Simulation summary

At the DFT (r2SCAN) level, a neutral missing gold atom in CrAuSe₄ (P2/m) (relative to the pure elements, supercell of 24 atoms) shows a formation enthalpy of 1.82 eV.
At the hybrid DFT (HSE06) level, a neutral missing copper atom in PdCu₃ (P6₃/mmc) (24-atom supercell, Pd-rich conditions) (remark: doubtful: it includes the strain energy of another functional's geometry) shows a formation enthalpy of 0.98 eV.